{"formula": "α-cristobalite SiO2(101) with a single-silanol density of 4.9 nm⁻²", "case": "reaction O-SiH2(NEt2)* + NH3 → O-SiH(NH2)(NEt2)* + H2 (co-reactant's ligand exchange; following O-H* + SiH2(NEt2)2 → O-SiH2(NEt2)* + HNEt2; the grafted Si is bonded to one O of the surface), simulation cell of area 1.63 nm²", "xc": "transition-state theory on HSE06-D3(BJ)//r2SCAN+rVV10", "remark": "r2SCAN+rVV10 missed its lab check on barriers; a higher saddle may lie on the way", "log10 of the rate constant (s⁻¹) for reaction from the adsorbed state at 300 °C": 0.1, "log10 of the rate constant (s⁻¹) for reaction from the adsorbed state at 400 °C": 1.8}